The (11-20) surface of MgScIr2Ga2 (space group P-3m1) (4.3 Å film) was studied in r2SCAN, where its WF equals 4.2 eV.

A (10-10) slab of rhombohedral Cs5CuSb2 (space group R-3m) (9.2 Å film) was studied in r2SCAN, where its WF equals 1.6 eV.